First-principles data

B20 CoSi (110) surface [P213], spin-restricted by DFT-LDA -> surface energy γ 2.47 J m⁻²
Pd1 Sc1 Zn1 (20-21) surface [P-62m] by r2SCAN meta-GGA -> surface energy γ 1.36 J m⁻²
In9 Mg2 Sr3 (100) surface [Immm] by r2SCAN meta-GGA -> surface energy γ 0.66 J m⁻²
Ni2 Sm1 Sn2 (010) surface [P21/m], spin-restricted by r2SCAN meta-GGA -> surface energy γ 1.21 J m⁻²
ScNb2Al4 [I4/mmm], (001) surface by r2SCAN meta-GGA -> surface energy γ 1.97 J m⁻²
B1 Ir1 (30-31) surface [P-6m2] by r2SCAN meta-GGA -> surface energy γ 2.09 J m⁻²
SrPdGe3 [I4mm], (111) surface by r2SCAN meta-GGA -> surface energy γ 0.84 J m⁻²
NaAl12 [I4/mmm], (110) surface by r2SCAN meta-GGA -> surface energy γ 0.80 J m⁻²